Simulation summary

1. RbKSi2H6 (R-3m): r²SCAN+U ΔSCF estimate, scaled to measurement estimated energy of Eu²⁺'s lowest 4f-5d absorption 2.70 eV
2. Ba2ZnF6 (I4/mmm): DFT (r2SCAN) formation energy -3.66 eV per atom
3. B2TeSe (P-3m1): HSE06+D3 calculated least direct gap 3.04 eV, density 5.33 g/cm³
4. Sr2P2Se6 (P21/c), interstitial H: the study of a defect in DD-RSH-CAM (on r²SCAN+rVV10's structures) defect's donor level by DD-RSH-CAM, below the conduction-band bottom 1.67 eV, defect's acceptor level by DD-RSH-CAM, above the valence-band top 1.99 eV, defect's deepest level by DD-RSH-CAM, from the nearer band edge 1.67 eV